First-principles data

Sc on Nb's site in NbSi2 (space group P6222) (rich limits set by the pure elements or spontaneous vacancies, ignoring other compounds) was studied in optB86b-vdW on r2SCAN geometries (remark: not checked against measurements), where its solution energy of Sc under Nb-rich conditions, relative to bulk Sc equals 0.32 eV and its solution energy of Sc under Si-rich conditions, relative to bulk Sc equals -1.27 eV.